## alpha-Zr, (10-10) face, 16.5 Å thick film
RPBE results
mean density of states in a window of roughly ±0.2 eV centred on EF: 1.198 states/eV per atom

## PdFeMnSi, (110) thin film, thickness of about 8 Å, with substitution of the outermost Fe by Cu
PBEsol results
mean density of states in a window of roughly ±0.2 eV centred on EF: 0.498 states/eV per atom
spin polarization near the Fermi level: -1.38 %
maximum atom-resolved spin moment: 3.795 Bohr magnetons

## W2Ta, (10-10) thin film, slab thickness ca. 8 Å, Miller indices {211} referred to the underlying cubic lattice
r2SCAN results
mean density of states in a window of roughly ±0.2 eV centred on EF: 0.912 states/eV per atom

## VHf3Se8 (C2/m, monoclinic), 2D slab, 1L nanosheet
optB88-vdW results
remark: doubtful
mean density of states in a window of roughly ±0.2 eV centred on EF: 0.513 states/eV per atom

## Ti2FeS4 (C2/m, monoclinic), (0 0 1) face, 10.1 Å thick film
PBEsol results
remark: doubtful
mean density of states in a window of roughly ±0.2 eV centred on EF: 0.519 states/eV per atom

## Sr2LaTaAs4 (C2/m)
PBE results
mean density of states in a window of roughly ±0.2 eV centred on EF: 0.205 states/eV per atom

## CoMnSeTe (P3m1, trigonal)
LDA results
mean density of states in a window of roughly ±0.2 eV centred on EF: 1.032 states/eV per atom
mean Fermi speed: 2.551 10⁵ m/s
spin polarization near the Fermi level: -39.05 %
maximum atom-resolved spin moment: 3.812 Bohr magnetons

## ThCo2Si2 (I4/mmm), (100) surface, 6.0 Å film
PBEsol results
mean density of states in a window of roughly ±0.2 eV centred on EF: 0.864 states/eV per atom
maximum atom-resolved spin moment: 0.000 Bohr magnetons